Simulation summary

Formula	Case	Functional	Remark	Result
polar orthorhombic (Pca21) HfO<sub>2</sub> with Ca on 6.25% of the cation sites and compensating vacancies on 3.12% of the O sites	(001) growth plane, -2% biaxial strain, disorder represented by a single quasi-random Hf<sub>30</sub>Ca<sub>2</sub>O<sub>62</sub> supercell	r²SCAN+rVV10	-	mean Ca bond length 2.283 Å
perovskite-phase CaTiO<sub>3</sub> with Nd occupying 1 of the Ca sites and Al occupying 1 of the Ti sites in 8 formula units	one SQS supercell relaxed to zero stress, P1 symmetry	r²SCAN+rVV10	not checked against measurements	mean calcium–ligand distance 2.477 Å; shortest nearest-neighbour bond length at Ca sites 2.316 Å; effective coordination number (ECN) of calcium 7.8; max. Ca displacement from ideal site 0.29 Å; mean neodymium–ligand distance 2.503 Å; shortest nearest-neighbour bond length at Nd sites 2.358 Å